First-principles data

Compound & Space group & Method & Remark & E_f [eV atom⁻¹] \\
\hline
SrSbS2Cl & #12 & SCAN+rVV10 & doubtful: it includes the strain energy of another functional's geometry & -1.46 \\